First-principles data

Crystal, Case, Theory, Remark, C 1s core-electron binding energy (CEBE) from the adsorbate-free substrate's vacuum level on a scale anchored to one measured line [eV]
"surface of dried amorphous SiO2, with exposed Si atoms under strain and 1.4 free OH per square nanometre", "C atom (bonded to 2 H, C and N; one of 2 alike) of intact adsorbed trimethyl(pyrrolidino)silane, adsorbed at a surface density of 0.69 × 10¹⁴ per cm²", PBEsol ΔSCF on r2SCAN+rVV10 geometries, "its lab check passed, but had no case like this; one small patch, and a learned potential made the glass; the surface is metastable, as it has a lower form", 291.78